{"formula": "α-GaN", "case": "substitutional Mn on the Ga site paired with a native N interstitial (Mn_Ga–N_i), charge -1, spin 2, about Cs symmetry, nucleus: Mn with 5 N at 1.92 to 2.12 Å, part of the defect and with the most spin", "xc": "HSE", "remark": "not checked against measurements", "⁵⁵Mn NQCC (eQV_zz/h) [MHz]": 27.9, "EFG asymmetry (V_xx − V_yy)/V_zz": 0.24}